Calculated properties

Formula; Space group; Case; Method; d(C–B) for the 4 closest B atoms [angstrom]; C–B stretching force constant for the 4 nearest B neighbors [eV/Å²]
BN; F-43m; C on N's site, charge -1; PBEsol; 1.55; 16.8